Au9Mg2(0 0 1) surface (C2/m), 12.4 Å thick film / DFT-r2SCAN / work function: 4.77 eV
In2IrMg4Pd(11-20) surface (P-6m2), 6.9 Å thick film / DFT-PBEsol / work function: 4.12 eV
BiHfZr(1 0 0) surface (Pnma), 11.2 Å thick film / TASK / work function: 2.66 eV
CV3(0 1 0) surface (Pnma), 6.5 Å thick film / DFT-r2SCAN / work function: 4.10 eV